DFT results

## monoclinic zirconium(IV) oxide [P21/c], Zr self-interstitial, charge +3, spin 1/2, about C1 symmetry, nucleus: Zr with 7 O at 2.01 to 2.36 Å and 1 Zr at 2.57 Å, 2.57 Å from the atom with the most spin
PBEsol on HSE06 geometries results
remark: hardly checked against measurements for such a metal; the orbital term is left out, and may be large; the isotropic part lacks core polarization
axial ⁹¹Zr hyperfine coupling b (A∥ = a + 2b): -16.6 MHz

## AlMe3 adsorbed on bare TiN(111), ending in Ti, molecular adsorbate, areal density 1.08 nm⁻²
r²SCAN+rVV10 results
remark: the program warned about an electronic state; the slab's magnetism is unchecked; the slab's magnetism is probably much exaggerated; at best metastable, as a reacted form is lower in r2SCAN+rVV10
shortest bond from adsorbate Al to surface Ti: 2.69 Å
shortest bond from adsorbate C to surface Ti: 2.37 Å
shortest bond from adsorbate H to surface Ti: 2.01 Å
largest change in Al-C bond length on adsorption: 0.175 Å
largest change in C-H bond length on adsorption: 0.141 Å

## monoclinic hafnium(IV) oxide [P21/c], As-on-Hf substitution, total spin moment of 1 μB in the 0 charge state and 0 μB in the -1 charge state
DD-r²SCAN results
remark: one charge is never the lowest (negative U)
mass-weighted displacement ΔQ between the charge states (0/-1): 2.37 amu^½ Å
largest displacement of an atom between the charge states (0/-1): 0.27 Å

## Ru(0001) (clean surface), reaction RuO4 → RuO3* + O* at a full inhibitor layer of isopropanol (bound by iPrOH → C3H7O* + ½ H2; 3.8 per nm²), supercell area 1.57 nm², p_gas = 10 Pa
transition-state theory on rev-vdW-DF2//r²SCAN+rVV10 results
remark: not checked against measurements; an upper limit; the inhibitors move aside, over an unknown barrier; with estimated vibrations
log10 of the reaction probability per collision (250 °C): 0.0

## SiO2(101) (α-cristobalite, 4.9 Cl/nm²), etch step (*O)3SiCl + HF(g) + H2O(g) → (*O)3SiF + HCl(g) + H2O(g) (HF replacing Cl, with H2O as the proton's relay), simulation cell of 1.63 nm²
transition-state theory on rev-vdW-DF2//r²SCAN+rVV10 results
remark: r2SCAN+rVV10 missed its lab check on barriers; a higher saddle may lie on the way
log10 of the rate constant of crossing the barrier in s⁻¹ (from the adsorbed state, 25 °C): -2.4
log10 of the rate constant of crossing the barrier in s⁻¹ (from the adsorbed state, 250 °C): 2.9
log10 of the rate constant of crossing the barrier in s⁻¹ (from the adsorbed state, 600 °C): 5.6

## SiClF* → SiF* + Cl* on the Si-terminated Mo5Si3(110) surface
optB88-vdW//rev-vdW-DF2 results
remark: not checked against measurements
reaction energy (each species adsorbed separately): -0.21 eV

## an O vacancy near the interface of amorphous Al2O3 on β-Ga2O3(-201), 1.0 Å into the amorphous Al2O3 from interface 2, at a site bonded to 3 Al
r2SCAN results
remark: one site in one model; one charge is only metastable; the same calculation in HSE06 missed its lab check
transition level above valence band of β-Ga2O3 (+1/0): 3.23 eV

## Si at the Σ3 (111)[1-10] symmetric tilt grain boundary of bcc W, one solute per 0.70 nm² of GB, occupying the W site that is most compressed
r2SCAN results
remark: this method missed its lab check
segregation energy from a substitutional site in bulk W (negative if bound): -1.36 eV